The (010) face of monoclinic Ge2STe (Cm) (8.1 Å thick film) was studied in LDA (remark: doubtful: it includes the strain energy of another functional's geometry), where its surface formation energy equals 0.43 J m-2.